Calculated properties

With r2SCAN molecular dynamics, we obtain for one impact of a neutral 75 eV Ar atom on m-HfO2(-111) fluorinated to 18.3 F atoms/nm² (incident along the normal, aimed at a point 0.1 Å from the middle of the widest gap between the top atoms, on a line that passes 1.73 Å from F 1.0 Å above the top and 1.85 Å from F 0.3 Å above the top, slab at 0 K) (remark: not checked against measurements; one trajectory, not a mean) a kinetic energy of the reflected Ar of 18.15 eV, a share of its energy that the reflected Ar keeps of 24.2 %, an exit angle of the reflected Ar (from the normal) of 25 degrees, a scattering angle of the reflected Ar (from its incident direction) of 155 degrees, an energy along the normal that the F ejected from the front lacks to escape of 0.26 eV and a lateral kinetic energy of the F ejected from the front (as it comes clear) of 0.51 eV.